According to HSE06, WPS5 (C2/c) has a volume of 21.5 Å³ per atom.
According to HSEsol, gold silicide (Au6Si) (R-3m) has a volume of 16.8 Å³ per atom.